DFT results

Calculations on Au on Hg's site in HgCd4S5 (R3m) with the study of a defect (r2SCAN, against HSE06's band edges) yield an E_f(defect) at EF = (EV + EC)/2 for the most favorable chemical potentials of 1.15 eV.